Calculated properties

interstitial oxygen in amorphous InGaZnO₄ quenched at 3 K/ps, at a site where it rests at charge 0 as a peroxide ion, with O bonded to Zn at 2.05 Å, In at 2.24 Å, In at 2.26 Å, and O bonded to In at 2.13 Å, In at 2.17 Å by r2SCAN (remark: a learned potential made the glass; not checked against measurements, and a related check on crystals missed; a single hole may be bound too weakly; one site in one model; includes a lasting rearrangement of the glass) -> (1−/0) level's depth below the conduction band minimum 0.55 eV, (2−/1−) level's depth below the conduction band minimum 1.07 eV, (1−/0) level relative to the valence band maximum 1.00 eV, (2−/1−) level relative to the valence band maximum 0.47 eV